{"compound": "β-silicon carbide", "system": "Mn_Si, 3C polytype, charge +1, spin 1, about Td symmetry, nucleus: C with 3 Si at 1.91 Å and 1 Mn at 1.92 Å, 1.92 Å from the atom with the most spin, mean of 4 alike", "method": "HSE", "remark": "may be spin-contaminated", "isotropic HFCC for ¹³C [MHz]": -29.7, "b(¹³C) (where A∥ = a + 2b) [MHz]": -5.85, "site spin magnetisation (Voronoi-cell integration) [electrons]": -0.171, "integrated s spin density inside the atomic PAW sphere [electrons]": -0.012, "site-projected net spin of p character (PAW sphere) [electrons]": -0.110}